HSE06 hybrid DFT predicts that the point defect Fe_Cu^× in Sc8FeCu2 (C2/m) (33-atom cell) has a N(E) within ~0.4 eV of EF of 0.545 states/eV per atom.